1. gaseous Te(OEt)2⁺, doublet, cation of: diethoxotellurium: ωB97X-D3(BJ) shortest Te-O distance (center to ligand) 1.859 Å, longest Te-O distance (center to ligand) 1.878 Å, O-Te-O angle 96 degrees
2. F at the coincidence-site interface joining W(001) to TiN(001), substitutional at the most loosely packed W site, 0.80 nm² per solute, 8:9 supercell matching, rotation 45°, in-plane strain in TiN of -0.2% and -0.2%: r²SCAN (remark: not checked against measurements; an idealized interface, with no sites tried inside the TiN; the solute relaxes over 1 Å off that site) segregation energy from a substitutional site in bulk W (negative if bound) -2.73 eV
3. bare TiN(100) surface, inhibitor layer of 1,2,4-triazole (bound by triazole → C2H2N3* + ½ H2), A = 1.78 nm² per cell: optB88-vdW//r2SCAN+rVV10 (remark: r2SCAN+rVV10 missed its lab check on layers' densities and losses) saturation coverage (until sites run out or further molecules gain over 1.2 eV less than the first) 5.6 molecules per nm²
4. neutral Nb atom interacting with a neutral Sn atom in vacuum, energetically lowest electronic state obtained: scalar-relativistic r2SCAN highest occupied orbital energy (0.35 Å apart) -4.48 eV, highest occupied orbital energy (0.4 Å apart) -4.06 eV, highest occupied orbital energy (0.45 Å apart) -3.83 eV, highest occupied orbital energy (0.5 Å apart) -3.55 eV, highest occupied orbital energy (0.6 Å apart) -4.09 eV, highest occupied orbital energy (0.7 Å apart) -3.90 eV
5. monoclinic ZrO₂ (P2₁/c), H-F pair (Hᵢ–Fᵢ), charge +1, spin 1/2, about C1 symmetry, nucleus: Zr with 7 O at 2.05 to 2.28 Å, 4.29 Å from the atom with the most spin: PBEsol on HSE06 geometries (remark: the isotropic part lacks core polarization) axial ⁹¹Zr hyperfine coupling b (A∥ = a + 2b) -3.65 MHz
6. InGaZnO₄ (indium gallium zinc oxide) (P2/m), O-H pair (Oᵢ–Hᵢ), row-ordered Ga/Zn, charge state +1, at the O site coordinated to 1 Ga (1.94 Å) and 3 In (2.21–2.23 Å): r²SCAN Bader charge of O (mean over 2 atoms 1.1 Å from the defect's centre) -0.71 e, Bader charge of O (one atom 1.7 Å from the defect's centre) -1.33 e, Bader charge of Ga (one atom 1.8 Å from the defect's centre) 1.94 e, Bader charge of In (one atom 2.6 Å from the defect's centre) 1.93 e, Bader charge of O (one atom 2.7 Å from the defect's centre) -1.30 e, Bader charge of O (one atom 2.8 Å from the defect's centre) -1.29 e
7. polar o-HfO₂ with 3.12% of the cations replaced by Mg and 1.56% of the O sites left vacant as compensation, (111) layer biaxially strained by +2%, one Hf₃₁MgO₆₃ quasirandom cell, no configurational averaging: r²SCAN (remark: not checked against measurements) calculated band gap (counting any defect levels) 4.29 eV
8. a-SiO₂ (4.1 OH/nm²), reaction O-H* + Ru(dmbd)(CO)3 → O-Ru(CO)3(dmbd·H)* (Ru(dmbd)(CO)3 = tricarbonyl(2,3-dimethylbutadiene)ruthenium) at a full inhibitor layer of butylphosphonic acid (bound by BuPO3H2 + OH* → PC4H10O3* + H2O; 3.4 per nm²), less one molecule per cell,, A = 1.45 nm² per cell: r2SCAN+rVV10 (remark: not checked against measurements; an unconfirmed saddle; one patch of a glass that a learned potential made; the slab has a lower form) transition-state energy (relative to the separated reactants) 1.12 eV, activation barrier (from the adsorbed state) 1.94 eV